Simulation summary

We ran HSE on Ta₂VCo₂Mo (space group C2/m) and found that its density of states within about 0.2 eV of the Fermi level is 0.708 states/eV per atom, its shear modulus (Hill average) is 103.2 GPa, its Young's modulus (Hill average) is 272.3 GPa, its Poisson's ratio (Hill average) is 0.320, its longitudinal speed of sound in a polycrystal is 5.604 km/s and its transverse speed of sound in a polycrystal is 2.884 km/s. When ScPt₂Cd (space group I4̄m2) is calculated with AM05, the density of states within about 0.2 eV of the Fermi level is 0.348 states/eV per atom and the mean Fermi velocity is 5.605 10⁵ m/s.